We ran DFT (PBEsol) on neutral antisite P on the N sublattice (site 1 of 3) in In6N3PAs2 (space group Cm) (36-atom cell, from the pure elements) and found that its defect formation enthalpy ΔH_f is -0.71 eV. When a neutral In vacancy in scandium vanadium indium nitride (Sc2VInN) (space group P4/mmm) (30-atom cell, from the pure elements) is calculated with DFT (PBEsol), the defect formation enthalpy ΔH_f is 3.04 eV. When neutral antisite Se on the S sublattice (next to 1 Ta and 2 W) in TaW3S4Se4 (space group Imm2) (24-atom cell, from the pure elements) is calculated with r2SCAN meta-GGA (remark: doubtful: it includes the strain energy of another functional's geometry), the defect formation enthalpy ΔH_f is 0.53 eV. We ran r2SCAN+D3(BJ) on a neutral P vacancy (next to 3 Al and 1 Ga) in Ga2Al2NP3 (space group R3m) (32-atom cell, from the pure elements) and found that its defect formation enthalpy ΔH_f is 3.82 eV. When a neutral Ba vacancy (next to 6 S) in Ba3OS2 (space group P-3m1) (24-atom cell, from the pure elements) is calculated with MACE-MPA-0 (machine-learned potential), the defect formation enthalpy ΔH_f is 5.47 eV. When a neutral Sc vacancy in C15 ScCo2 (24-atom cell, Sc-rich) is calculated with MACE-MPA-0 (machine-learned potential), the defect formation enthalpy ΔH_f is 2.52 eV. We ran PET-OMat-S (machine-learned potential) on neutral antisite Hf on the Ti sublattice in Hf-Ti-Al compound Hf2Ti2Al3 (space group Cmmm) (28-atom cell, from the pure elements) and found that its defect formation enthalpy ΔH_f is 0.10 eV. When neutral antisite Al on the In sublattice in ordered In0.25Al0.75N (space group P21) (32-atom cell, from the pure elements) is calculated with HSE06 hybrid DFT, the defect formation enthalpy ΔH_f is -3.06 eV. When neutral antisite Se on the Sn sublattice in a sheet of manganese tin selenide (MnSnSe4) (36-atom cell, from the pure elements) is calculated with HSE06 hybrid DFT (remark: doubtful: it includes the strain energy of another functional's geometry), the defect formation enthalpy ΔH_f is 1.64 eV. When a neutral Li vacancy in Li-Zr compound LiZr3 (space group I4/mmm) (32-atom cell, Zr-rich) is calculated with HSE06 hybrid DFT (remark: doubtful: it includes the strain energy of another functional's geometry), the defect formation enthalpy ΔH_f is 2.74 eV. We ran DFT (PBEsol) on a neutral La vacancy in Ca-La-Co-Bi compound CaLa2CoBi (space group P4/mmm) (30-atom cell, from the pure elements) and found that its defect formation enthalpy ΔH_f is 1.71 eV. When neutral antisite Ge on the Pd sublattice in strontium palladium rhodium germanide (SrPdRhGe2) (space group P4/nmm) (30-atom cell, from the pure elements) is calculated with r2SCAN+SOC (remark: doubtful: it includes the strain energy of another functional's geometry), the defect formation enthalpy ΔH_f is 0.82 eV. When a neutral S-on-C antisite (2-fold site) in H8CdC4N6S4 (space group P-1) (46-atom cell, from the pure elements) is calculated with r2SCAN+D3(BJ), the defect formation enthalpy ΔH_f is 1.07 eV. We ran r2SCAN meta-GGA on a neutral Ru vacancy in Ta-Cr-Ru compound Ta2CrRu (space group Fm-3m) (32-atom cell, from the pure elements) and found that its defect formation enthalpy ΔH_f is 3.24 eV. When a neutral In vacancy in Pd-In compound PdIn2 (space group I4/mcm) (24-atom cell, In-rich) is calculated with r2SCAN+SOC (remark: doubtful: it includes the strain energy of another functional's geometry), the defect formation enthalpy ΔH_f is 1.09 eV. When a neutral Cu vacancy in Mn2CuGe (space group P4/mmm) (32-atom cell, from the pure elements) is calculated with r2SCAN+rVV10, the defect formation enthalpy ΔH_f is 0.95 eV. We ran SevenNet-l3i5 (machine-learned potential) on a neutral Pt vacancy (site 1 of 2) in Mo-Pt compound MoPt3 (space group I4/mmm) (36-atom cell, Pt-rich) and found that its defect formation enthalpy ΔH_f is 1.16 eV. We ran r2SCAN meta-GGA on a neutral Ni-on-Ga antisite in FeCoNiGa (space group I-4m2) (32-atom cell, from the pure elements) (remark: doubtful: it includes the strain energy of another functional's geometry) and found that its defect formation enthalpy ΔH_f is 0.64 eV. When a neutral Pt vacancy (site 4 of 4) in Sc-Mn-Pt compound Sc2MnPt9 (space group P4/mmm) (24-atom cell, from the pure elements) is calculated with PET-OMat-S (machine-learned potential), the defect formation enthalpy ΔH_f is 1.58 eV. When a neutral Ba vacancy in barium platinum antimonide (BaPt2Sb2) (space group C2/m) (40-atom cell, from the pure elements) is calculated with r2SCAN+SOC (remark: doubtful: it includes the strain energy of another functional's geometry), the defect formation enthalpy ΔH_f is 3.93 eV. We ran r2SCAN-L on neutral antisite Se on the Te sublattice in Al2TeSe4 (space group I4/m) (28-atom cell, from the pure elements) and found that its defect formation enthalpy ΔH_f is 0.42 eV. When a neutral O vacancy (site 2 of 4) in zinc vanadium oxide (ZnV2O4) (space group R3m) (28-atom cell, from the pure elements) is calculated with GAM (remark: doubtful: it includes the strain energy of another functional's geometry), the defect formation enthalpy ΔH_f is 4.92 eV. When neutral antisite Te on the Bi sublattice in LiGeBiTe3 (space group P3m1) (24-atom cell, from the pure elements) is calculated with DFT (PBEsol), the defect formation enthalpy ΔH_f is 1.24 eV. When a neutral Hf vacancy in hafnium ruthenium carbide (Hf2Ru6C) (space group Fm-3m) (36-atom cell, from the pure elements) is calculated with PET-MAD-S 1.6 (machine-learned potential), the defect formation enthalpy ΔH_f is 5.59 eV.